[r2SCAN] regular N atom (as a self-trapping site) near the interface of SiO2 on Si3N4, 6.2 Å from interface 2 in a-Si3N4, coordinated by 3 Si (remark: one site in one model; shallow levels aren't counted): charge state stable throughout the band gap of amorphous Si3N4 = 0.00 e